Calculated properties

| Compound | Case | Method | Remark | Result |
|---|---|---|---|---|
| the reaction Al(N(CH3)2)3* → Al(N(CH3)2)2* + N(CH3)2* on Al/Ni-terminated NiAl(110) precovered with 2.4 acac per nm² | 1.64 nm² cell, acac: acetylacetonate | optB88-vdW//rev-vdW-DF2 | the same calculation in rev-vdW-DF2 missed its lab check on clean surfaces' barriers | ETS − EIS, with the adsorbed reactant as initial state 0.82 eV; saddle-point energy with respect to the gaseous reactant 0.14 eV; ΔΔE_TS (covered − clean, each vs. gas phase) 2.12 eV |
| Si2H6* dissociation to 2 SiH3* on Ru(10-15) pre-covered with 8.9 O atoms/nm² | 1.35 nm² cell | optB88-vdW//rev-vdW-DF2 | the same calculation in rev-vdW-DF2 missed its lab check on clean surfaces' barriers; it may split as it lands; the layer rearranges into a higher form than its reference, and a lower one may exist; the search may have missed a lower arrangement of the layer | ETS − EIS, with the adsorbed reactant as initial state 0.57 eV |
| elementary step MoO(OH)I2* + * → MoOI2* + OH* on Mo(111) | - | r²SCAN+rVV10//rev-vdW-DF2 | the same calculation in rev-vdW-DF2 missed its lab check | ETS − EIS, with the adsorbed reactant as initial state 0.40 eV |
| reaction IrCp(CO)2* → IrCp(CO)* + CO* on Ir(211) precovered with 1.6 (Cp) per nm² | 1.82 nm² cell | r²SCAN+rVV10//rev-vdW-DF2 | the same calculation in rev-vdW-DF2 missed its lab check on clean surfaces' barriers | ETS − EIS, with the adsorbed reactant as initial state 0.05 eV; saddle-point energy with respect to the gaseous reactant -5.11 eV; ΔΔE_TS (covered − clean, each vs. gas phase) 0.34 eV |
| the reaction SiH3Cl* → SiH3* + Cl* on Ni/Si-terminated NiSi(111) precovered with 1.9 (Cp) per nm² | 1.54 nm² cell | rev-vdW-DF2 | this method missed its lab check on clean surfaces' barriers; an adsorbed state may be short-lived | ETS − EIS, with the adsorbed reactant as initial state 0.16 eV |
| reaction Ru(tmm)(CO)2* → Ru(tmm)(CO)* + CO* on Al/Ru-terminated RuAl(110) | tmm: trimethylenemethane | RPBE//rev-vdW-DF2 | - | ETS − EIS, with the adsorbed reactant as initial state 0.23 eV |
| reaction Rh(hfac)(CO)2* → Rh(CO)2* + hfac* on Rh(111) precovered with 7.6 H per nm² | 1.57 nm² cell, hfac: hexafluoroacetylacetonate | RPBE//rev-vdW-DF2 | the barrier may be too high, as the path starts above the reactants' lowest state | ETS − EIS, with the adsorbed reactant as initial state 0.64 eV; saddle-point energy with respect to the gaseous reactant 0.66 eV; ΔΔE_TS (covered − clean, each vs. gas phase) 0.18 eV |
| reaction Al(CH3)2(Cp)* → Al(CH3)(Cp)* + CH3* on Al-terminated θ-CuAl2(001) | - | r²SCAN+rVV10//rev-vdW-DF2 | the same calculation in rev-vdW-DF2 missed its lab check; an adsorbate's ring lies on the surface, and has nearly left its metal | ETS − EIS, with the adsorbed reactant as initial state 0.21 eV |
| surface reaction Si3H8(a) → SiH3SiH2(a) + SiH3(a) on Si-terminated CoSi2(111) with Co preadsorbed at 5.4 atoms nm⁻² | 1.12 nm² cell | rev-vdW-DF2 | this method missed its lab check on clean surfaces' barriers; a pose with a barely broken bond is lower; an adsorbed state may be short-lived; it may split as it lands; the program warned about an electronic state; the path may rise further; only an estimate, as no saddle converged | ETS − EIS, with the adsorbed reactant as initial state 0.38 eV |